According to rSCAN, PdZnIn4 (space group P4/mmm) has a DOS within ~0.2 eV of E_F of 0.355 states/eV per atom.